Formula & Symmetry & System & Method & Remark & Result \\
\hline
Sc$_{3}$AsS$_{2}$Se$_{4}$ & Cm & uniaxial strain ε = +1.5% along [010] & HSE06+D3(BJ) & - & calculated minimum direct band gap 1.578 eV; strain energy per atom 1.664 meV per atom; σ$_{uniaxial}$ (tensile > 0) 1.633 GPa \\
Rh6CuNiAl4 & I4/mmm & -2.25% biaxial strain in the (100) plane, other dimensions held & HSE & - & electronic density of states near the Fermi level (within about 0.4 eV) 0.271 states/eV per atom; spin polarization around the Fermi energy -7.05 %; highest spin moment of any atom 1.350 μB; strain energy per atom 21.30 meV per atom; avg. in-plane stress (+ = tension) -12.48 GPa \\
Nb5In & P4/mmm & - & optB88-vdW & - & electronic density of states near the Fermi level (within about 0.2 eV) 0.818 states/eV per atom \\
Al$_{3}$Co$_{2}$Fe$_{4}$Si$_{3}$ & Imm2 & - & r²SCAN & - & electronic density of states near the Fermi level (within about 0.4 eV) 0.218 states/eV per atom; ω$_{max}$(Γ) of the simulation cell 428.8 cm^-1; ΔH$_{mix}$ relative to Co$_{2}$AlSi (Fm$\bar{3}$m) and Fe$_{2}$AlSi (Fm$\bar{3}$m) -37.84 meV per atom \\
BaSbO$_{3}$ & R3 & - & HSE & - & ρ 5.956 g/cm3; average nearest-neighbor distance 2.137 Å; lattice parameter a 5.917 Å; c-axis length 16.94 Å; average Sb-site bond length (6 nearest neighbors) 2.170 Å \\
Zn$_{5}$CdSe$_{2}$Te$_{4}$ & P3m1 & - & DD-RSH-CAM & - & calculated band gap 1.97 eV \\
AlBAsSb & R3m & at 4 gigapascals & SevenNet-0 (machine-learned potential) & - & volume per atom 18.8 Å^3/atom \\
BiCd$_{2}$SbO$_{6}$ & R$\bar{3}$ & - & SevenNet-0 (machine-learned potential) & without LO-TO splitting & highest-frequency Γ mode without LO–TO splitting 620 cm^-1 \\
NiRuMoW & Pmmm & - & AM05 & - & ΔH$_{f}$ -0.01 eV atom⁻¹ \\
NbAlCaSrO$_{6}$ & F$\bar{4}$3m & - & MACE-MPA-0 (machine-learned potential) & doubtful: the cell and its end members may not have kept one structure & ΔH$_{mix}$ relative to Sr$_{2}$AlNbO$_{6}$ (Fm$\bar{3}$m) and Ca$_{2}$AlNbO$_{6}$ (Fm$\bar{3}$m) 2.643 meV per atom \\
BaSeSO$_{6}$ & R3 & - & r2SCAN+rVV10 & - & calculated band gap 4.47 eV \\
Cd$_{2}$SrBa$_{3}$Sb$_{4}$ & Cm & - & HSE & - & mean bond length at the Ba site for 5-fold coordination 3.503 Å; mean bond length at the Sr site for 5-fold coordination 3.393 Å \\
MoSi2-type Ti2Pd & I4/mmm & -2.25% uniaxial strain along [100], other dimensions held & GGA-PBEsol & - & lowest optical phonon frequency at Γ (imaginary shown as negative) 164.0 cm^-1 \\
Hg$_{4}$S$_{2}$SeTe & P$\bar{4}$m2 & - & r2SCAN+D3(BJ)-ATM & - & volume per atom 28.8 Å^3/atom \\
Ge$_{2}$SiC & P$\bar{4}$m2 & uniaxial strain ε = +1.5% along [110] & GGA-PBEsol & - & volume per atom 16.4 Å^3/atom \\
AlAg$_{2}$BO$_{4}$ & I$\bar{4}$ & - & LDA & doubtful: it includes the strain energy of another functional's geometry & ΔH$_{f}$ -1.96 eV atom⁻¹ \\